DFT results

short-circuited V/PbZr0.5Ti0.5O3/V heterostructure (tetragonal P4mm film, all layers (001)-oriented), 17 cation planes thick, ending in (Zr,Ti)O2, ordered alloy, bcc V strained to fit the film, abrupt single-domain model | r²SCAN+rVV10 (remark: this method missed its lab check; the electrode is strained by up to 5.3%; carriers spilled into the film in r2SCAN+rVV10, so barriers and fields reflect a pinned band edge, not the interface; includes any change in the interface's bonding) | effective screening length: 0.013 Å